First-principles data

cubic NbCoSi (space group No. 216), uniaxial strain ∥ [111]: +4.5% | r²SCAN | ΔE vs. the undeformed cell 24.51 meV per atom | longitudinal stress in uniaxial tension (+) or compression (−) 11.84 GPa
monoclinic niobium pentoxide (space group No. 12), +3% axial strain along [001] at fixed cross-section | GGA-PBEsol | ΔE vs. the undeformed cell 1.571 meV per atom | longitudinal stress in uniaxial tension (+) or compression (−) 0.949 GPa
monoclinic GeSi₃ (space group No. 9), uniaxial strain ∥ [100]: -3% | PET-OMat-S (machine-learned potential) | ΔE vs. the undeformed cell 6.367 meV per atom | longitudinal stress in uniaxial tension (+) or compression (−) -3.554 GPa
monoclinic La₄PAsSb₂ (space group No. 10), +1% axial strain along [001] at fixed cross-section | PET-OMat-S (machine-learned potential) | ΔE vs. the undeformed cell 0.973 meV per atom | longitudinal stress in uniaxial tension (+) or compression (−) 0.965 GPa